formula; symmetry; functional; magnetic moment [μB/atom]
SrMgTe2; No. 14; r²SCAN+rVV10; 0.0